Simulation summary

1. platinum(IV) selenide (PtSe$_{2}$), two-dimensional (2D) nanosheet: DFT (PBEsol) electron affinity χ 4.35 eV
2. CaZnCl$_{4}$, two-dimensional (2D) nanosheet, strained +0.75% along both in-plane axes: HSE06@PBE electron affinity χ 3.49 eV
3. tungsten(IV) telluride (WTe$_{2}$), two-dimensional (2D) nanosheet: MS2 electron affinity χ 3.60 eV
4. SrSnF$_{2}$I$_{2}$, two-dimensional (2D) nanosheet, constrained to the CaSnF$_{2}$I$_{2}$ lattice: DFT-LDA (remark: doubtful) electron affinity χ 3.93 eV
5. WSeTe, two-dimensional (2D) nanosheet, strained +1% along both in-plane axes: HSE06 hybrid DFT (remark: doubtful) electron affinity χ 3.81 eV
6. MgH$_{2}$O$_{2}$, two-dimensional (2D) nanosheet: HSE06@PBE electron affinity χ 0.99 eV
7. lead monosulfide (PbS), two-dimensional (2D) nanosheet: HSE06@PBE electron affinity χ 2.59 eV
8. HfSSe, two-dimensional (2D) nanosheet: DFT (PBE) electron affinity χ 4.96 eV
9. boron nitride (BN), two-dimensional (2D) nanosheet: DFT (PBEsol) electron affinity χ 1.24 eV
10. HfZrSe4, sheet: r2SCAN meta-GGA electron affinity χ 5.08 eV
11. Bi3Sb3SeS2Te6, sheet, -0.8% biaxial strain in its plane: DFT (PBEsol) (remark: doubtful) electron affinity χ 4.05 eV
12. BiSbI$_{6}$, two-dimensional (2D) nanosheet, uniaxial Δa/a$_{0}$ = +2%, with a the shortest lattice vector: r2SCAN meta-GGA electron affinity χ 4.04 eV
13. GaTe, sheet, +0.75% biaxial strain in its plane: HSE06@PBE electron affinity χ 3.67 eV
14. BiSbSTe$_{2}$, two-dimensional (2D) nanosheet, strained +3% along both in-plane axes: DFT (PBEsol) (remark: doubtful) electron affinity χ 4.88 eV
15. BiSb$_{3}$Se$_{6}$, two-dimensional (2D) nanosheet: DFT-LDA electron affinity χ 5.23 eV
16. Ga4Te2SeS, sheet, +1.2% biaxial strain in its plane: SCAN (remark: doubtful) electron affinity χ 3.89 eV